According to RPBE ΔSCF on r2SCAN+rVV10 geometries, an O atom (bonded to S, and to Ru of the surface) of intact adsorbed SOCl2 on bare (110) face of RuAl (at a coverage of 1.00/nm²) (remark: its lab check passed, but had no case like this; partly dissociated, with a bond stretched by over 18%; at best metastable, as a reacted form is lower) has an EB(O 1s) (EF = 0, calibrated to one experimental line) of 530.86 eV.

According to CCSD(T)//ωB97X-D3(BJ), gaseous Si(nPr)Cl (name: chloro(propyl)silicon) (remark: not checked against measurements) has a vertical ionization energy of 8.73 eV, an AIE of 8.27 eV, an electron affinity (vertical) of 0.65 eV and a VDE (anion) of 1.09 eV.